1. non-crystalline Ga-Zn oxide of metal composition Ga:Zn = 2:1, Ga atom (neighbours O at 1.84, 1.87 and 1.88 Å; nearest metal Zn at 2.80 Å; 2.07 Å from the defect) with the most spin in its sphere at an O vacancy (charge +1; the missing O was bonded to 2 Ga and 1 Zn; nearest metals Zn at 1.9 Å, Ga at 2.1 Å, Ga at 2.3 Å, Ga at 3.5 Å and Zn at 3.8 Å): r2SCAN (remark: a learned potential made the glass; this form is never the stable one in HSE06) local s spin magnetization inside the PAW sphere 0.078 electrons, p-electron spin moment of the atom within its PAW sphere 0.102 electrons, spin-up minus spin-down d occupation in the atom's PAW sphere 0.009 electrons
2. non-crystalline In-Zn oxide of metal composition In:Zn = 1:3, In atom (neighbours O at 2.15, 2.20, 2.23, 2.31, 2.31 and 2.42 Å; nearest metal Zn at 2.99 Å; 2.22 Å from the defect) at an O vacancy (charge +1; the missing O was bonded to 1 In and 3 Zn; nearest metals Zn at 1.9 Å, Zn at 2.0 Å, Zn at 2.1 Å, In at 2.2 Å and Zn at 3.1 Å): HSE06 on r2SCAN geometries (remark: a learned potential made the glass; it may ionize in a larger cell; this form is never the stable one in HSE06) local s spin magnetization inside the PAW sphere 0.013 electrons, p-electron spin moment of the atom within its PAW sphere 0.012 electrons, spin-up minus spin-down d occupation in the atom's PAW sphere 0.006 electrons
3. amorphous In-Ga-Zn oxide (In:Ga:Zn = 1:4:1), Ga atom (neighbours O at 1.79, 1.88 and 1.92 Å; nearest metal In at 3.12 Å; 1.79 Å from the defect) with the most spin in its sphere at an O vacancy (charge +1; the missing O was bonded to 1 In and 2 Ga; nearest metals In at 1.4 Å, Ga at 1.8 Å, Ga at 3.2 Å, Ga at 3.3 Å and Ga at 3.4 Å): HSE06 on r2SCAN geometries (remark: a learned potential made the glass; this form is never the stable one in HSE06) local s spin magnetization inside the PAW sphere 0.058 electrons, p-electron spin moment of the atom within its PAW sphere 0.081 electrons, spin-up minus spin-down d occupation in the atom's PAW sphere 0.014 electrons
4. a-InGaZnO (In:Ga:Zn = 5:1:6), O atom (neighbours In at 2.05 Å (which has 3 O), In at 2.08 Å (5 O), In at 2.22 Å (6 O); 3.63 Å from the defect) at an O vacancy (charge +1; the missing O was bonded to 2 In and 2 Zn; nearest metals In at 2.0 Å, Zn at 2.1 Å, In at 2.2 Å, Zn at 2.6 Å and Ga at 3.6 Å): HSE06 on r2SCAN geometries (remark: a learned potential made the glass; this form is never the stable one in HSE06) local s spin magnetization inside the PAW sphere 0.004 electrons, p-electron spin moment of the atom within its PAW sphere 0.063 electrons